First-principles data

At the PBEsol level, AgAl3 [P2/c] shows a resistivity ρ at 300 K of 7.0 μΩ cm.
At the r2SCAN level, CaNiPd [Imma] shows a resistivity ρ at 300 K of 22.6 μΩ cm.
According to r2SCAN, TaAuAg [P4/nmm] has a resistivity ρ at 300 K of 10.7 μΩ cm.
At the r2SCAN level, ZrCu6Al [P4/mmm] (in the ZrNi6Al lattice) shows a resistivity ρ at 300 K of 30.4 μΩ cm.
According to PBEsol, PtAl4Ge [P4/mmm] has a resistivity ρ at 300 K of 22.7 μΩ cm.
At the r2SCAN level, Al5Sn [Cmmm] shows a resistivity ρ at 300 K of 5.0 μΩ cm.
According to r2SCAN, PtCd2 [Cmcm] (in the PtAg2 lattice) has a resistivity ρ at 300 K of 4.9 μΩ cm.
At the r2SCAN level, Ca3LaAl8 [P3m1] shows a resistivity ρ at 300 K of 30.8 μΩ cm.
According to PBEsol, LiMgIrSn [F-43m] has a resistivity ρ at 300 K of 10.0 μΩ cm.
According to r2SCAN, Pt3Li2 [P-3m1] has a resistivity ρ at 300 K of 5.1 μΩ cm.
At the r2SCAN level, Ge3C [P3m1] ((10-10) in-plane biaxial strain of -0.8%) shows a resistivity ρ at 300 K of 58.0 μΩ cm.
According to PBEsol, La2PtAu [R-3m] has a resistivity ρ at 300 K of 16.9 μΩ cm.
At the r2SCAN level, RhAl5 [I4/mcm] shows a resistivity ρ at 300 K of 43.6 μΩ cm.
At the PBEsol level, Sc3CuIn2Al3 [P-62m] shows a resistivity ρ at 300 K of 38.0 μΩ cm.
At the PBEsol level, TiVW2N4 [Pmm2] shows a resistivity ρ at 300 K of 36.6 μΩ cm.
According to PBEsol, BaAgGa3 [I4mm] has a resistivity ρ at 300 K of 23.2 μΩ cm.